DFT results

* Mg3Be2Zr2N6 (space group R-3m, #166): DFT-r2SCAN energy of formation -1.41 eV per atom
* SbAsO4 (space group P21/m, #11): r2SCAN+D3 calculated band gap 3.90 eV